Q: What does r2SCAN+rVV10 give for monoclinic Bi2CuInO6 (C2/m, No. 12)?
A: The formation energy from the elements is -1.18 eV atom⁻¹.

Q: What does r2SCAN meta-GGA give for orthorhombic Nb5N4 (Pmn2_1, No. 31)?
A: The formation energy from the elements is -1.19 eV atom⁻¹.

Task: estimate the r2SCAN meta-GGA result for orthorhombic SrCaSi (Pnma, No. 62).
Answer: formation energy from the elements -0.49 eV atom⁻¹

Q: What does GGA-PBEsol give for rhombohedral K12Ti13Te26 (R-3, No. 148)?
A: The formation energy from the elements is -0.83 eV atom⁻¹.

Task: estimate the r2SCAN+U result for monoclinic Cu3MgSi4O12 (P2_1, No. 4).
Answer: formation energy from the elements -2.41 eV atom⁻¹

Task: estimate the r2SCAN meta-GGA result for tetragonal V6ZnSn (P4/mmm, No. 123).
Answer: formation energy from the elements -0.10 eV atom⁻¹

Task: estimate the r2SCAN meta-GGA result for tetragonal Zn2O (P-4m2, No. 115).
Answer: formation energy from the elements -1.05 eV atom⁻¹

Q: What does r2SCAN meta-GGA give for orthorhombic GdNiO3?
A: The formation energy from the elements is -2.46 eV atom⁻¹.

Task: estimate the r2SCAN meta-GGA result for NbOF (R-3m).
Answer: formation energy from the elements -2.58 eV atom⁻¹

Q: What does r2SCAN+rVV10 give for tetragonal Co6SiP2 (I4/mmm, No. 139)?
A: The formation energy from the elements is -0.32 eV atom⁻¹.

Q: What does r2SCAN+rVV10 give for V4SiAs4 (P4/mcc)?
A: The formation energy from the elements is -0.46 eV atom⁻¹.

Q: What does r2SCAN meta-GGA give for orthorhombic Zn3TiO5 (Pca2_1, No. 29)?
A: The formation energy from the elements is -2.14 eV atom⁻¹.